First-principles data

1. FeRh5 (Cmmm): r²SCAN + SOC Fe orbital moment for magnetization along the a axis 0.058 Bohr magnetons, μ_orb of Fe (spins ∥ b) 0.056 Bohr magnetons
2. CoV5O12 (P1): r²SCAN+U rms displacement of O along the a axis at 298 K 0.112 Å, rms displacement of O along the b axis at 298 K 0.118 Å, √⟨u_c²⟩ of O at 298 K 0.119 Å
3. Sr6Mg23 (No. 225): r²SCAN plasma frequency ω_p 2.43 eV, v_F,rms 3.36 ×10⁵ m/s, ρ_0 × λ 31.2 ×10⁻¹⁶ Ω m², transport spin polarization -4 %
4. Ti2MnRh3 (P4/mmm): r²SCAN + SOC Mn orbital magnetic moment (spin quantization axis along c) 0.012 Bohr magnetons, Mn orbital moment for magnetization along the a axis 0.015 Bohr magnetons